BaLa<sub>2</sub>Mo<sub>2</sub>O<sub>3</sub>N<sub>4</sub> (I4/mmm, tetragonal) | r2SCAN meta-GGA | net moment 0.00 μB/atom
Na<sub>2</sub>MnO<sub>2</sub> (Immm, orthorhombic) | r2SCANh | net moment 0.00 μB/atom
Ca<sub>2</sub>MnSbO<sub>6</sub> (P-1, triclinic) | r2SCAN+U | net moment 0.00 μB/atom
Cs<sub>2</sub>NiFeO<sub>4</sub> (Cmc2<sub>1</sub>, orthorhombic) | r2SCAN+rVV10 (remark: the magnetic order is undecided) | net moment 0.25 μB/atom
tungsten dichloride dioxide (Pnma, orthorhombic) | DFT (PBE) | net moment 0.00 μB/atom
silver ferrite (I-42d, tetragonal) | r2SCAN+U | net moment 0.00 μB/atom
silver tetrafluoroaurate (P4/mcc, tetragonal) | r2SCAN meta-GGA | net moment 0.00 μB/atom
GaN (P3m1) | r2SCANh | net moment 0.00 μB/atom